Simulation summary

Mn3FeZn2Al2 [Fmmm, no. 69] | DFT (PBEsol) | ΔH_f: -0.09 eV atom⁻¹
NbRuAl2 [P4/mmm] | DFT (PBEsol) | ΔH_f: -0.48 eV atom⁻¹
KCaBrI2 [P21/m] | DFT (PBEsol) | ΔH_f: -1.84 eV atom⁻¹
Pt6AlIn [Fm-3m] | SCAN+rVV10 | ΔH_f: -0.62 eV atom⁻¹